First-principles data

| Compound | Symmetry | Theory | Result |
|---|---|---|---|
| Mn2Co4In5Ga | #139 | SevenNet-l3i5 (machine-learned potential) | B0 107 GPa |
| HfTi2Li3 | #123 | HSE | net magnetization 0.42 μ_B/atom |